At the DFT (PBEsol) level, vacancy-compensated Y-doped Pca2₁ HfO₂, Y on 6.25% of cation sites and vacancies on 1.56% of O sites (film constrained in plane to the (001) net of the polar phase, biaxially strained by -3%, own lowest-energy orientation, alloy modeled by one Hf₃₀Y₂O₆₃ SQS) (remark: not checked against measurements) shows a pseudocubic lattice parameter, shortest axis of 4.882 Å, a middle pseudocubic lattice parameter of 5.084 Å and a longest edge of the pseudocubic cell of 5.302 Å.

According to HISS + one-dimensional multiphonon theory with HSE06 coupling, a vanadium atom occupying a Zr lattice site in monoclinic zirconia (N↑ − N↓ equivalent to 1 μB at q = 0 and 2 μB at q = -1) (remark: the carrier changes its orbital on the way; from an extrapolated curve; such values missed their lab check badly, and real capture can be far faster) has a direct non-radiative multiphonon capture cross-section for electrons at 300 K, defect initially in charge state 0 of 2.5e-21 cm².

According to DFT (PBEsol), B diffusion along the Σ5 (001) twist grain boundary in bcc Mo (remark: the same calculation in r2SCAN missed its lab check) has a relative energy of substitutional B, referenced to the most stable B state there of 0.94 eV and a ΔE(B_i) relative to the most stable B state there of 0.00 eV.

According to binary-encounter-Bethe (BEB) theory on Hartree-Fock orbitals with an ωB97M-V threshold, gaseous TiCp(NH2)2 (name: diamido(cyclopentadienyl)titanium) (remark: not checked against measurements) has a Maxwellian EII rate coefficient at kT_e = 2 eV of 9.2e-16 m³/s, a Maxwellian EII rate coefficient at kT_e = 3 eV of 5.7e-15 m³/s, a Maxwellian EII rate coefficient at kT_e = 5 eV of 3.1e-14 m³/s and a Maxwellian EII rate coefficient at kT_e = 10 eV of 1.4e-13 m³/s.